First-principles data

crystal; system; method; remark; result
isolated slab with 6 metal-atom layers built from bulk P42/nmc HfO2 in the (110) orientation; planes indexed in a 3.6 × 3.6 × 5.2 Å lattice, strained by -3% along both in-plane axes, bare surfaces; one-shot HSE06 on r2SCAN+rVV10 orbitals and geometries; "not checked against measurements; it may have no barrier to the lower form; only metastable; the k-mesh can miss a band edge"; "ionization energy averaged over both surfaces 8.72 eV; depth of the conduction band minimum below the vacuum level, averaged over both faces 3.21 eV; theoretical band gap (counting any surface states) 5.52 eV"
a free-standing (110) film of 8 cation layers cut from cubic (fluorite, Fm-3m) CeO2; with 2 × (O replaced by NH) on each face per 42 Å² cell; HSE06 on r2SCAN+rVV10 geometries; "this method missed its lab check; sensitive to the arrangement of H; the k-mesh can miss a band edge"; mean bulk-based ionization potential (IP) of the top and bottom surfaces 6.21 eV
substrate-free ZrO2 film 6 cation layers thick, cut parallel to the (010) plane of the monoclinic P21/c crystal; ε_xx = ε_yy = -1.5%, clean slab; r2SCAN+rVV10; "not checked against measurements; the k-mesh can miss a band edge"; "ionization energy averaged over both surfaces 8.27 eV; depth of the conduction band minimum below the vacuum level, averaged over both faces 4.25 eV; theoretical band gap (counting any surface states) 4.02 eV"
unsupported (100) nanosheet of 6 cation layers taken from cubic rock-salt AlN (Fm-3m); adsorbate-free; r2SCAN+rVV10; "the same calculation in HSE06 missed its lab check; the k-mesh can miss a band edge"; mean bulk-based ionization potential (IP) of the top and bottom surfaces 4.83 eV
a free-standing (11-20) film of 11 cation layers cut from wurtzite (P63mc) ZnO; bare; r2SCAN+rVV10; "the same calculation in HSE06 missed its lab check; the k-mesh can miss a band edge"; mean bulk-based ionization potential (IP) of the top and bottom surfaces 6.26 eV
free-standing (10-11) film of 8 cation layers cut from hexagonal (P-3m1) La2O3; hkl relative to a 3.9 Å × 3.9 Å × 6.1 Å cell, unpassivated; r2SCAN+rVV10; "the same calculation in HSE06 missed its lab check; the k-mesh can miss a band edge"; mean bulk-based ionization potential (IP) of the top and bottom surfaces 2.35 eV
a free-standing (100) film of 6 cation layers cut from polar orthorhombic (Pca21) ZrO2; polar axis c, 1×2 cell, bare, doped with 1 La for Zr and 1 interstitial H per 51 Å² cell, dopants in the outermost cation layer; one-shot HSE06 on r2SCAN+rVV10 orbitals and geometries; "not checked against measurements; the doped film is only metastable; the k-mesh can miss a band edge"; "depth of the valence band maximum below the vacuum level of the face near the dopants 7.45 eV; E_vac − E_VBM at the far surface 8.35 eV; E_EA at the dopant-side face 2.22 eV; electron affinity (EA) at the face farther from the dopants 3.12 eV; theoretical band gap (counting any surface states) 5.23 eV"
vacuum-separated HfO2 (100) slab containing 6 cation planes and constructed from the non-centrosymmetric orthorhombic structure (space group Pca2_1); polar axis c, 1×2 cell, bare, doped with 1 La for Hf and 1 interstitial H per 51 Å² cell, dopants in the second cation layer; r2SCAN+rVV10; "not checked against measurements; includes a lasting rearrangement of the host; includes a move of the H to the surface; the k-mesh can miss a band edge"; "depth of the valence band maximum below the vacuum level of the face near the dopants 6.82 eV; E_vac − E_VBM at the far surface 7.67 eV; E_EA at the dopant-side face 2.70 eV; electron affinity (EA) at the face farther from the dopants 3.55 eV; theoretical band gap (counting any surface states) 4.12 eV"
vacuum-separated Hf0.5Zr0.5O2 (001) slab containing 6 cation planes and constructed from the non-centrosymmetric orthorhombic structure (space group Pca2_1); polar axis c, Hf and Zr in alternate planes, with 2 × (OH⁻ added on the positive face and H⁺ added on the negative face) per 26 Å² cell, faces named by its polarization as cut; HSE06 on r2SCAN+rVV10 geometries; "not checked against measurements; the film left that phase as it relaxed, and what it became depends on the search; sensitive to the arrangement of H; the k-mesh can miss a band edge"; "ionization energy I at the face with positive polarization charge 7.95 eV; ionization energy of the negative polar surface 7.95 eV; P+ surface electron affinity 2.40 eV; electron affinity of the negative polar surface 2.40 eV; theoretical band gap (counting any surface states) 5.55 eV"
vacuum-separated HfO2 (001) slab containing 6 cation planes and constructed from the non-centrosymmetric orthorhombic structure (space group Pca2_1); bulk polarization along c, 1×2 supercell (52 Å²) containing 1 Ba in place of Hf in the central layers and 1 O vacancy, with 2 OH⁻ bound to the positive termination and as many H⁺ to the negative; one-shot HSE06 on r2SCAN+rVV10 orbitals and geometries; "not checked against measurements; the doped film is only metastable; includes a lasting rearrangement of the host; sensitive to the arrangement of H; the k-mesh can miss a band edge"; "ionization energy I at the face with positive polarization charge 7.17 eV; ionization energy of the negative polar surface 6.56 eV; P+ surface electron affinity 1.95 eV; electron affinity of the negative polar surface 1.35 eV; theoretical band gap (counting any surface states) 5.21 eV"
free-standing rutile (P42/mnm) SnO2(001) slab with 5 cation layers; adsorbate-free; r2SCAN+rVV10; "the same calculation in HSE06 missed its lab check; the k-mesh can miss a band edge"; mean bulk-based ionization potential (IP) of the top and bottom surfaces 6.74 eV
a free-standing (101) film of 4 cation layers cut from anatase (I41/amd) TiO2; at +2% biaxial strain, bare; r2SCAN+rVV10; "the same calculation in HSE06 missed its lab check; the k-mesh can miss a band edge"; mean bulk-based ionization potential (IP) of the top and bottom surfaces 7.83 eV